Computed values

With PBEsol on rescaled r2SCAN geometries, we obtain for a freestanding [100]-oriented nanowire, 1.02 nm in diameter, of titanium monosilicide [Pnma, #62] (36-atom Ti18Si18 repeat unit) (remark: not checked against measurements) an excess energy with respect to bulk at 0 K of 0.849 eV atom⁻¹ and an excess energy normalized by the nominal surface area at 0 K of 2.38 J m⁻². Calculations on a freestanding (110) thin film (t = 2.97 nm) of gold dialuminide [Fm-3m, #225] (number of atomic layers N = 14) with PBEsol on rescaled r2SCAN geometries (remark: not checked against measurements) yield an excess energy with respect to bulk at 0 K of 0.101 eV atom⁻¹ and an excess energy normalized by the nominal surface area at 0 K of 1.34 J m⁻². With r2SCAN, we obtain for a free-standing 3.95 nm thick (111) film of Rh [Fm-3m] (18 atomic layers) (remark: not checked against measurements; magnetic here, unlike the bulk, perhaps spuriously) an excess energy with respect to bulk at 0 K of 0.096 eV atom⁻¹ and an excess energy normalized by the nominal surface area at 0 K of 2.22 J m⁻². With RPBE on rescaled r2SCAN geometries, we obtain for a free-standing 0.65 nm thick (110) film of Ru2Al3 [I4/mmm] (3 atomic layers) (remark: not checked against measurements) an excess energy with respect to bulk at 0 K of 0.489 eV atom⁻¹ and an excess energy normalized by the nominal surface area at 0 K of 1.85 J m⁻². With r2SCAN, we obtain for a freestanding [001]-oriented nanowire, 0.58 nm in diameter, of Ru2Si [Pnma, #62] (15-atom Ru10Si5 repeat unit) (remark: not checked against measurements; partly reconstructed from the ideal cut; magnetic here, unlike the bulk, perhaps spuriously) an excess energy with respect to bulk at 0 K of 1.460 eV atom⁻¹ and an excess energy normalized by the nominal surface area at 0 K of 2.60 J m⁻². With r2SCAN, we obtain for a freestanding (100) thin film (t = 2.9 nm) of tantalum(IV) carbide [Fm-3m, #225] (number of atomic layers N = 13) (remark: not checked against measurements) an excess energy with respect to bulk at 0 K of 0.078 eV atom⁻¹ and an excess energy normalized by the nominal surface area at 0 K of 1.62 J m⁻². With PBEsol on rescaled r2SCAN geometries, we obtain for a freestanding [110]-oriented nanowire, 0.77 nm in diameter, of Os2Al3 [I4/mmm, #139] (15-atom Al9Os6 repeat unit) (remark: not checked against measurements) an excess energy with respect to bulk at 0 K of 1.111 eV atom⁻¹ and an excess energy normalized by the nominal surface area at 0 K of 2.51 J m⁻². With PBEsol on rescaled r2SCAN geometries, we obtain for a free-standing 0.46 nm diameter [110] nanowire of Pt2Si [I4/mmm] (6 atoms per repeat, as Pt4Si2) (remark: not checked against measurements; partly reconstructed from the ideal cut) an excess energy with respect to bulk at 0 K of 1.492 eV atom⁻¹ and an excess energy normalized by the nominal surface area at 0 K of 1.79 J m⁻². With PBEsol on rescaled r2SCAN geometries, we obtain for a free-standing 1.66 nm diameter [10-10] nanowire of MoP [P-6m2] (84 atoms per repeat, as Mo42P42) (remark: not checked against measurements) an excess energy with respect to bulk at 0 K of 0.583 eV atom⁻¹ and an excess energy normalized by the nominal surface area at 0 K of 2.73 J m⁻². With RPBE on rescaled r2SCAN geometries, we obtain for a freestanding (110) thin film (t = 0.48 nm) of zirconium disilicide [Cmcm, #63] (8 atomic planes thick, silicon outermost on each side, initially 0.37 Å from the silicon plane beneath) (remark: not checked against measurements; partly reconstructed from the ideal cut) an excess energy with respect to bulk at 0 K with diamond-cubic silicon as the reference for surplus atoms of 0.565 eV atom⁻¹ and a surface energy per nominal area at 0 K (excess atoms referenced to diamond-cubic Si) of 1.27 J m⁻². Calculations on a freestanding [100]-oriented nanowire, 0.81 nm in diameter, of osmium monosilicide [Pm-3m, #221] (12-atom Os6Si6 repeat unit) with RPBE on rescaled r2SCAN geometries (remark: not checked against measurements) yield an excess energy with respect to bulk at 0 K of 0.853 eV atom⁻¹ and an excess energy normalized by the nominal surface area at 0 K of 2.14 J m⁻². With r2SCAN, we obtain for a freestanding (100) thin film (t = 0.69 nm) of Al2Sc [Fd-3m, #227] (7 atomic planes thick, aluminum outermost on each side) (remark: not checked against measurements; the relaxation wasn't fully converged; magnetic here, unlike the bulk, perhaps spuriously) an excess energy with respect to bulk at 0 K with metallic aluminum as the reference for surplus atoms of 0.456 eV atom⁻¹ and an E_excess/A_nominal at 0 K (surplus atoms vs. metallic Al) of 1.41 J m⁻². With r2SCAN, we obtain for a freestanding (111) thin film (t = 1.69 nm) of hafnium(III) nitride [Fm-3m, #225] (13 atomic planes thick, hafnium outermost on each side) (remark: not checked against measurements; magnetic here, unlike the bulk, perhaps spuriously) an excess energy with respect to bulk at 0 K with metallic hafnium as the reference for surplus atoms of 0.170 eV atom⁻¹ and an E_excess/A_nominal at 0 K (surplus atoms vs. metallic Hf) of 2.02 J m⁻². With RPBE on rescaled r2SCAN geometries, we obtain for a freestanding [0001]-oriented nanowire, 0.63 nm in diameter, of Pd2Al3 [P-3m1, #164] (10-atom Al6Pd4 repeat unit) (remark: not checked against measurements) an excess energy with respect to bulk at 0 K of 0.855 eV atom⁻¹ and an excess energy normalized by the nominal surface area at 0 K of 1.31 J m⁻².